Computed values

## Ru(C6H6)(chd) adsorbed on Ru(0001) precovered with 10.1 H per nm², 1.59 nm² cell, chd: 1,3-cyclohexadiene
rev-vdW-DF2 results
remark: the search may have missed a lower arrangement of the layer
net Bader charge on the adsorbate: -0.11 e
work function change on adsorption: -1.03 eV
highest harmonic wavenumber of the adsorbate: 3086 cm-1